First-principles data

When the ligand transfer O* + BBr3 → O-BBr2* + Br*, which hands Br to a top Al atom (originally bonded to 3 O) on bare α-Al2O3(0001) (1.37 nm² cell) is calculated with RPBE//r2SCAN+rVV10 (remark: not checked against measurements), the ΔE_ads before reaction (negative if bound) is -1.28 eV and the reaction energy ΔE_r from the isolated reactants to the product is -2.29 eV.
We ran rev-vdW-DF2//r2SCAN+rVV10 on the reaction O-InMe2* + O3 → O-InMe(OOOMe)* (oxidant's insertion; following O-H* + InMe3 → O-InMe2* + CH4; the grafted In is bonded to one O and one OH of the surface) on OH-terminated α-cristobalite SiO₂(101), 4.9 single SiOH/nm² (A = 1.63 nm² per surface cell) (remark: not checked against measurements; the surface has already gained unpaired spins) and found that its adsorption energy of the reactant before it reacts (negative values mean binding) is -0.25 eV.